Computed values

We ran DFT-r2SCAN on GeLa$_4$OSn (space group Cmcm) and found that its DOS(E$_F$) is 0.74 per eV per atom. We ran DFT-r2SCAN on Rh$_5$Sc$_6$Zn (space group Immm) and found that its DOS(E$_F$) is 0.49 per eV per atom. We ran DFT-r2SCAN on Ni6Zn5Ge (space group Cmmm) and found that its DOS(E$_F$) is 0.51 per eV per atom. We ran DFT-r2SCAN on GaInIr (space group P-62m) and found that its DOS(E$_F$) is 0.36 per eV per atom. We ran DFT-r2SCAN on Ca$_3$PbPt$_3$Tl$_2$ (space group Amm2) and found that its DOS(E$_F$) is 0.40 per eV per atom. We ran DFT-r2SCAN on Ca$_3$MoN$_3$ (space group P6$_3$/m) and found that its DOS(E$_F$) is 0.30 per eV per atom. When TaV2Mo (space group P4/mmm) is calculated with DFT-r2SCAN, the DOS(E$_F$) is 1.17 per eV per atom. We ran DFT-r2SCAN on AlGa$_4$In$_2$ (space group Cmmm) and found that its DOS(E$_F$) is 0.39 per eV per atom.